Task: estimate the DFT-PBEsol result for a neutral vacancy on the Ti sublattice (V_Ti) in TiAgAl3 in R3m, rhombohedral (relative to the pure elements, supercell of 35 atoms).
Answer: formation energy 2.34 eV

Task: estimate the hybrid DFT (HSE06) result for a neutral O self-interstitial (O_i) in LaCu7O12 in Im-3, cubic (relative to the pure elements, supercell of 40 atoms) (remark: doubtful: it includes the strain energy of another functional's geometry).
Answer: formation energy 2.69 eV

Task: estimate the DFT-PBEsol result for a neutral vacancy on the Cd sublattice (V_Cd) (site 1 of 3) in Cd3ZnS4 in R3m, rhombohedral (relative to the pure elements, supercell of 32 atoms).
Answer: formation energy 3.88 eV

Task: estimate the DFT (r2SCAN) result for a neutral Co antisite on the Pu site (Co_Pu) in PuCo2Si2 in Fmmm, orthorhombic (relative to the pure elements, supercell of 30 atoms) (remark: doubtful: it includes the strain energy of another functional's geometry).
Answer: formation energy 3.41 eV

Q: What does DFT-PBEsol give for a neutral vacancy on the Rh sublattice (V_Rh) in MgRhPdGa in F-43m, cubic (relative to the pure elements, supercell of 32 atoms)?
A: The formation energy is 1.07 eV.

Q: What does hybrid DFT (HSE06) give for a neutral vacancy on the Hf sublattice (V_Hf) (next to 4 Ag, 2 Cu and 8 Hf) in Hf2AgCu in P4mm, tetragonal (relative to the pure elements, supercell of 32 atoms) (remark: doubtful: it includes the strain energy of another functional's geometry)?
A: The formation energy is 3.10 eV.

Q: What does MACE-MPA-0 (machine-learned potential) give for a neutral vacancy on the Fe sublattice (V_Fe) (next to 4 Fe and 8 Ni) in Fe3PtNi4 in I4/mmm, tetragonal (relative to the pure elements, supercell of 32 atoms)?
A: The formation energy is 1.34 eV.

Q: What does r2SCAN+D4 give for a neutral H interstitial in CuP2O4H4 in P21/c (44-atom cell, from the pure elements) (remark: doubtful: it includes the strain energy of another functional's geometry)?
A: The formation energy is 0.50 eV.